DFT results

crystal	symmetry	system	theory	remark	result
F6 Mg1 W1	Fm-3m	-	PET-MAD-S 1.6 (machine-learned potential)	without LO-TO splitting	maximum zone-center phonon frequency (no LO-TO splitting) 679 cm-1
As2 Na1 O7 Sc1	C2	-	WC	-	E_form -1.93 eV per atom
Hg1 S1 Te2 Zn2	Imm2	-	HISS	-	computed minimum direct band gap 1.465 eV; orientationally averaged effective hole mass (harmonic average) 0.251 m_e
baddeleyite-type TaNO	-	+2% biaxial strain in the (001) plane, other dimensions held	PBEsol	-	static ε_r 29.1
Al4 Cu1 Pt2	P4/mmm	-	PET-MAD-S 1.6 (machine-learned potential)	-	mean atomic volume 15.2 Å3/atom
Fe5 S4	I4/m	-	PET-OMat-S (machine-learned potential)	-	lowest optical-branch frequency at the BZ center (negative for an imaginary mode) 118.1 cm-1
La1 Pd1 Si1	I4_1md	+2.25% uniaxial strain along [110]	r2SCAN	-	electronic DOS in a window of about ±0.2 eV centered on the Fermi energy 0.590 states/eV per atom; total energy per atom referenced to zero strain 2.920 meV atom⁻¹; applied uniaxial stress (σ > 0 for tension) 1.885 GPa
Cs2 O3 Te1	P321	-	r2SCAN+D3(BJ)	-	mean atomic volume 26.0 Å3/atom